Simulation summary

| Compound | Symmetry | Case | Method | Result | expt. |
|---|---|---|---|---|---|
| layered hexagonal AlN | No. 194 | P63/mmc starting geometry | GGA-PBEsol | isotropic shear modulus μ (Hill approximation) 121.7 GPa; Hill Young's modulus EH 305.4 GPa; energy difference ΔE with respect to the zincblende phase 70.45 meV per atom; Poisson's ratio (Voigt–Reuss–Hill average) 0.255; polycrystalline longitudinal sound velocity 10.35 km s⁻¹ | AlN (P63mc): shear modulus = 131 GPa (ceramic, average over several tests, plate impact tests); AlN (hexagonal, P63mc): Young's modulus = 310 GPa, Poisson's ratio = 0.25 (ceramic); AlN (wurtzite, P63mc): longitudinal speed of sound = 10127 m/s, or 10.127 km/s |
| Na2Pt | No. 194 | under biaxial strain of +1.5% in the (10-10) plane, other dimensions fixed | GGA-PBE | mean nearest-neighbor separation 2.950 Å; shortest Pt–X distance (X in the first shell) 2.868 Å; longest Pt bond length in the first coordination shell 3.289 Å | - |